First-principles data

According to DFT-r2SCAN, N at a vacancy of Cu near Cu on Al's site in CuAl [C2/m] (replacing one 2d Al atom, cell with β = 125°) (remark: probably only metastable against splitting into two defects) has a ΔV_rel, 240-site supercell of -3.5 Å^3, a shortest defect–Al distance of 1.83 Å and a Bader charge of the N defect atom of -2.33 e.

According to LAK on r2SCAN geometries, a Ga atom (bonded to 4 O at 1.81 to 1.86 Å) (the lower in coupling of 2 such) in amorphous Ga-Zn oxide (Ga:Zn = 2:1) (defect-free, quenched sample 5) (remark: such values missed their lab check; a learned potential made the glass) has a nuclear quadrupole coupling constant C_Q of ⁷¹Ga of -16.1 MHz.

At the r2SCAN ΔSCF on r2SCAN+rVV10 geometries level, a C atom (in a molecule with no bond to the surface; bonded to 3 H and N; one of 6 alike) of intact adsorbed HfCp(NMe2)3 on Ru(0001) surface with a monolayer of hydrogen adsorbed at fcc hollow sites (surface coverage 0.99 nm⁻²) (remark: not checked against measurements; at best metastable, as a reacted form is lower) shows a C 1s CLS (ref.: C bonded to 3 H and N in HfCp(NMe2)3 gas, WF of adsorbate-free surface added) of -0.90 eV, an initial-state part of the C 1s shift (relative to C bonded to 3 H and N in gaseous HfCp(NMe2)3, after adding the adsorbate-free surface's work function) of 0.63 eV and a final-state (screening) part of the C 1s shift (relative to C bonded to 3 H and N in gaseous HfCp(NMe2)3, after adding the adsorbate-free surface's work function) of -1.53 eV.

According to DFT-HSE06, a complex of a Cl-for-O substitution and a Ca-for-Al substitution in α-Al2O3 (charge +2, spin 1, about C1 symmetry, nucleus: Al with 6 O at 1.78 to 2.24 Å, 2.24 Å from the atom with the most spin) has a ²⁷Al quadrupolar coupling constant of -7.74 MHz, a quadrupole asymmetry parameter of 0.72, a local spin population from Voronoi analysis of -0.006 electrons, a l = 0 projected spin population in the atom's PAW sphere of -0.002 electrons, a site-projected net spin of p character (PAW sphere) of -0.004 electrons and an atomic d spin population ρ_d (PAW sphere) of -0.001 electrons.